Calculations on C on O's site next to C on O's site in β-Ga2O3 in C2/m (charge +2, on the O site with 3 Ga at 1.84 to 1.94 Å, atom: C with 1 C at 1.25 Å and 3 Ga at 2.01 to 2.31 Å, part of the defect) with r2SCAN ΔSCF (remark: such values missed their lab check) yield an initial-state term of ΔEB(C 1s) (reference: interstitial C, defect charge +4) of -6.88 eV.
With ωB97M-V/SMD//B3LYP-D4, we obtain for aqueous-phase Si–H bond breaking induced by HF2⁻ in the Si(GeH3)2F–H cluster representing SiGe (3 additional explicit H₂O, etchant at 1 mol L⁻¹, associative reaction path) (remark: this method missed its lab check; B3LYP-D4 and ωB97M-V disagree, so the saddle may be misplaced) a Gibbs energy of activation at 25 °C taken as the largest increase from the reactants or any preceding minimum of 58.9 kJ mol⁻¹, a log10 of the pseudo-first-order Eyring rate constant per bond in s⁻¹ at 25 °C and 1 mol/L etchant of 2.5 and a log_10 of the per-bond second-order Eyring rate constant (M⁻¹ s⁻¹) at 25 °C in the dilute limit of 2.5.
Calculations on an isolated pair of neutral N and Rb atoms (lowest electronic state found) with scalar-relativistic r2SCAN yield an energy of the next electron configuration found above the lowest at 0.15 Å separation of 0.14 eV, an energy of the next electron configuration found above the lowest at 0.2 Å separation of 0.65 eV, an energy of the next electron configuration found above the lowest at 0.3 Å separation of 0.57 eV, an energy of the next electron configuration found above the lowest at 0.35 Å separation of 0.10 eV, an energy of the next electron configuration found above the lowest at 0.5 Å separation of 0.67 eV and an energy of the next electron configuration found above the lowest at 1.8 Å separation of 0.19 eV.
With DFT (r2SCAN), we obtain for Si in the symmetric tilt Σ3(112)/[1-10] GB of fcc Ir (replacing iridium 3.7 Å from the grain-boundary plane, one solute atom for every 0.72 nm²) (remark: this method missed its lab check) an energy of the segregated solute minus that of the solute on a substitutional site in bulk Ir of -0.12 eV.
Calculations on a F_{O}-V_{O} pair in monoclinic hafnium oxide (charge 0, spin 1/2, on the O site with 4 Hf at a mean 2.20 Å and the O site with 3 Hf at a mean 2.08 Å, about C1 symmetry, nucleus: Hf with 7 O at 2.04 to 2.26 Å, 5.75 Å from the atom with the most spin) with hybrid DFT (HSE06) (remark: hardly checked against measurements for such a metal; the orbital term is left out, and may be large; the isotropic part lacks core polarization) yield a hafnium-177 hyperfine interaction tensor eigenvalue closest to zero of 16.9 MHz, a ¹⁷⁷Hf principal hyperfine coupling constant (middle by magnitude) of 17.9 MHz and a largest-magnitude principal value of the ¹⁷⁷Hf hyperfine tensor of 18.4 MHz.
Calculations on the reaction N-Hf(C5H5)(NMe2)2* + NH3 → N-Hf(C5H5)(NH2)(NMe2)* + HNMe2 (co-reactant's ligand exchange; following N-H* + HfCp(NMe2)3 → N-Hf(C5H5)(NMe2)2* + HNMe2; the grafted Hf is bonded to one NH of the surface) on β-Si3N4(0001) surface with 6.0 NH2/nm² and 6.0 NH/nm² (1.50 nm² supercell) with transition-state theory on RPBE//r2SCAN+rVV10 (remark: r2SCAN+rVV10 missed its lab check on barriers) yield a base-10 logarithm of the per-site rate (s⁻¹, per free site) of barrier crossing from the gas at 1 Torr and 100 °C of -12.0, a base-10 logarithm of the per-site rate (s⁻¹, per free site) of barrier crossing from the gas at 1 Torr and 200 °C of -9.0, a base-10 logarithm of the per-site rate (s⁻¹, per free site) of barrier crossing from the gas at 1 Torr and 300 °C of -7.0 and a base-10 logarithm of the per-site rate (s⁻¹, per free site) of barrier crossing from the gas at 1 Torr and 400 °C of -5.6.
With r2SCAN+rVV10, we obtain for AlN(10-10), with one NH2 on each top Al and one H on each top N, after adsorbing 6.5 HCl per nm² (0.93 nm² supercell) a mean Bader charge before the modification, lifted surface N bonded to 2 H of the added atoms of -1.55 e and a mean net Bader charge after modification, lifted surface N atoms bonded to 2 added H atoms of -1.12 e.
With ωB97X-D3(BJ), we obtain for gaseous SiCpH2⁻ (singlet, rearranged, anion of: (cyclopentadienyl)dihydridosilicon) a Hirshfeld partial charge on silicon of -0.20 e.
With scalar-relativistic LDA, we obtain for the Br + I system (two neutral atoms in free space) (lowest-energy state found, zero impact parameter, as a function of c.m. collision energy) (remark: not checked against measurements) a r_min(E = 1000 eV) of 0.683 Å and a r_min(E = 3000 eV) of 0.4799 Å.
Calculations on a Ga atom (bonded to 4 O; 3.27 Å from the defect) at an O vacancy holding two H (charge +2; as one H on metal and a hydroxyl; the missing O was bonded to 1 Ga and 2 Zn; nearest metals Ga at 1.8 Å, Zn at 1.9 Å, Zn at 2.9 Å, Ga at 3.3 Å and Zn at 3.4 Å) in amorphous In-Ga-Zn oxide (In:Ga:Zn = 1:1:4) with LAK on r2SCAN geometries (remark: such values missed their lab check; a learned potential made the glass) yield a ⁷¹Ga NMR quadrupolar coupling parameter C_Q of -8.6 MHz.
With rev-vdW-DF2, we obtain for the loss of one H atom from adsorbed AlH2I to the Cu(111) surface, leaving AlHI* and H* (remark: this method puts whole depositions too far uphill; an adsorbate has partly split) a reaction energy at infinite separation of the adsorbed species of -0.08 eV.
Calculations on the reaction MoF6 → MoF5* + F* (dissociative adsorption) on uncovered (0001) face of alpha-phase Al2O3 (1.37 nm² supercell) with rev-vdW-DF2//r2SCAN+rVV10 (remark: r2SCAN+rVV10 missed its lab check on barriers; a barrierless path may exist; a lower path may exist; other bonds change too; the path was followed in a higher electronic state; the saddle covers only part of the step; the saddle may be that of another motion) yield an activation energy of the reverse reaction of 3.54 eV.
With scalar-relativistic Hartree-Fock, we obtain for an isolated pair of neutral Rb and Sn atoms (lowest electronic state found, relative to the separate atoms) (remark: not checked against measurements) a potential energy of interaction with the atoms 1.3 Å apart of 74.86 eV, a potential energy of interaction with the atoms 1.4 Å apart of 53.04 eV, a potential energy of interaction with the atoms 1.5 Å apart of 37.84 eV, a potential energy of interaction with the atoms 1.6 Å apart of 27.18 eV, a potential energy of interaction with the atoms 1.8 Å apart of 14.40 eV and a potential energy of interaction with the atoms 2 Å apart of 7.943 eV.
Calculations on an O atom (bonded to 4 Zn; 2.77 Å from the defect) at interstitial H (charge -1; as H on metal; nearest metals Zn at 1.7 Å, In at 2.0 Å, In at 2.8 Å, In at 3.0 Å and Zn at 3.1 Å) in amorphous indium gallium zinc oxide with an atomic ratio of In:Ga:Zn = 5:1:6 with LAK on r2SCAN geometries (remark: such values missed their lab check; a learned potential made the glass; usually not the lowest form at this charge; the sign means little, as η is near 1) yield a NQCC C_Q for ¹⁷O of 1.64 MHz.
Calculations on the gas-phase reaction InPh3 → InPh2 + Ph with ωB97M(2)//PBE0-D3(BJ) (remark: not checked against measurements) yield a BDE_298 of 322.7 kJ mol⁻¹.
With DFT (r2SCAN), we obtain for a Si dangling bond (backed by three C) with added F near the interface of SiO2 on 4H-SiC(11-20) (0.8 Å into the 4H-SiC from interface 1) (remark: one site in one model; the site was built around H, so may be tight; a lower structure may be missing; not checked against measurements) a passivation reaction energy Er w.r.t. F2 molecules, with the Fermi energy at the centre of the 4H-SiC band gap (negative values exothermic) of -5.62 eV and a passivation reaction energy (negative if exothermic) from HF, releasing 1/2 H2 (Fermi level at mid-gap of 4H-SiC) of -2.81 eV.
Calculations on an O atom (bonded to 2 Ga and 1 Zn; 3.57 Å from the defect) at interstitial H (charge -1; as a hydroxyl; nearest metals Ga at 2.5 Å, Ga at 2.5 Å, Zn at 2.6 Å, Zn at 2.7 Å and Ga at 3.1 Å) in a-GaZnO (Ga:Zn = 2:1) with DFT (r2SCAN) (remark: not checked against measurements; a learned potential made the glass; metals trap two of the electrons, and in HSE06 such forms are almost never as stable as charge +1; includes a lasting rearrangement of the glass; without the cell's charged background, about 0.2 eV higher per unit of positive charge; with the core hole its sign may differ) yield an initial-state O 1s core-level binding energy shift relative to the O average in the defect-free film of -0.01 eV and an initial-state chemical shift of the O 1s XPS binding energy from the same atom's defect-free value of 0.03 eV.
Calculations on the gas-phase ion-pair formation e⁻ + Mg(OH)(OMe) → Mg(OMe)⁺ + OH⁻ + e⁻ with PBE0-D3(BJ)//ωB97X-D3(BJ) (remark: not checked against measurements) yield a thermochemical onset at 0 K of 10.30 eV.
Calculations on a Zn_{Si}-Zn_{Si} pair in diamond cubic silicon in Fd-3m (charge 0, spin 1, about D3d symmetry, nucleus: Si with 3 Si at 2.34 to 2.36 Å and 1 Zn at 2.38 Å, with the most spin, mean of 6 alike) with PBEsol on HSE06 geometries (remark: the ground state is unsure; probably depends on the cell's size; the isotropic part lacks core polarization) yield an isotropic hyperfine constant a(²⁹Si) of -13.6 MHz and a ²⁹Si anisotropic HFCC A_aniso (A∥ = A_iso + 2A_aniso) of -5.70 MHz.
Calculations on bare 4H-SiC(11-20) with adsorbed NH3 (adsorbed as the whole molecule, 0.93 per square nanometre) with ωB97M-V//r2SCAN+rVV10 (remark: the same calculation in r2SCAN+rVV10 missed its lab check) yield an adsorption energy, defined as E(adsorbate/surface) − E(surface) − E(free adsorbate) of -2.35 eV.
Calculations on an ordered monolayer of the carboxylic acid C19H38O2 (R-COOH → RCOO* + H*, R = octadecyl, H* on a surface anion) on clean TiO2 anatase (101) (areal density 3.45 nm⁻², 2-molecule supercell) with optB88-vdW on rev-vdW-DF2 geometries (remark: not checked against measurements) yield a ΔE_rxn per molecule (vs uncoated surface + gas, negative if favourable) of -3.45 eV.
Calculations on layered hexagonal (held flat) ZnO with Li on 4.17% of the cation sites and In on 4.17% of the cation sites (stress-free, one quasi-random Zn44Li2In2O48 cell) with r2SCAN+rVV10 yield a volume per cation of 22.60 Å3 and a ratio of the c to the a lattice parameter of 1.301.
Calculations on SiHOH(a) → OH(a) + SiH(a) at the Si-terminated MoSi2(112) surface, tetragonal polymorph with harmonic transition-state theory on RPBE//rev-vdW-DF2 yield a log10 k_fwd (s⁻¹) at 200 °C of 8.3, a log10 k_fwd (s⁻¹) at 300 °C of 9.0 and a log10 k_fwd (s⁻¹) at 400 °C of 9.6.
With B3LYP-D4/C-PCM, we obtain for the intermediate in the aqueous cleavage of the Zn-O bond of Zn(OH)(H2O)2-OGa(OH)2(H2O) (a cluster model of an oxide of In, Ga, Zn or Sn, such as IGZO or ITO) by HCl (3 further explicit waters, etchant at 1 mol/L, its parts already together, a path on which the metal first binds the new group; at this point: with the bond whole and a new group other than water on the metal) a length of the Zn–O bond to the leaving group of 1.989 Å, a Zn–Cl bond distance (new bond) of 2.233 Å and a bond angle between the newly attached and departing groups of 119 degrees.